BaPF (Cmcm); DFT (r2SCAN); optical reflectivity R at 450 nm 13 %; optical reflectivity R at 550 nm 36 %; optical reflectivity R at 633 nm 38 %; optical reflectivity R at 650 nm 38 %
Ba3Lu2O9Tc (P-3m1); hybrid DFT (HSE06); computed electronic band gap 1.4 eV